r2SCAN+U gives BiZn₂FeO₅ [P6₃/mmc, No. 194] a mass per unit volume of 6.76 g/cm³ and a decomposition energy ΔEd (compound minus competing phases) of 111 meV per atom. r²SCAN predicts that Ba₂GeSiP₄ [P4₁2₁2, No. 92] has a mass per unit volume of 4.07 g/cm³, a decomposition energy ΔEd (compound minus competing phases) of 24 meV per atom and a crystal binding energy relative to isolated atoms of 4.09 eV per atom. r2SCAN+rVV10 gives Cu₃(AsO₄)₂ [P1̄, No. 2] a mass per unit volume of 5.18 g/cm³ and a crystal binding energy relative to isolated atoms of 4.29 eV per atom. In experiments on Cu3(AsO4)2 (lammerite, P21/c), the density is 5.18 g/cm³. r2SCAN+rVV10 predicts that rutile IrO₂ has a mass per unit volume of 11.78 g/cm³, a crystal binding energy relative to isolated atoms of 5.42 eV per atom and a DOS at the Fermi level of 0.462 per eV per atom. In experiments on IrO2 (P42/mnm), the density is 11.7 g/cm³ and the cohesive energy is 4.6736 eV per atom (tetragonal, 0 K).